DFT results

With r²SCAN, we obtain for the aluminum–beryllium complex (Al$_{\mathrm{Ga}}$–Be$_{\mathrm{Ga}}$) in beta-Ga$_{2}$O$_{3}$ (space group C2/m) (charge -1, on the Ga site with 6 O at 1.94 to 2.07 Å and the Ga site with 4 O at 1.84 to 1.87 Å, atom: Be with 4 O at 1.64 to 1.84 Å, part of the defect) a Bader charge of Be (ground state) of 1.74 e.